Calculated properties

MgPtAgGa [F-43m] by PET-OMAD-S (machine-learned potential) -> lowest optical phonon at the zone centre (negative if imaginary) 113.9 cm⁻¹
GaAlPAs [Pmm2] by DFT-PBEsol -> lowest optical phonon at the zone centre (negative if imaginary) 93.90 cm⁻¹, mean electronic relative permittivity 10.41, long-wavelength refractive index (mean over directions) 3.227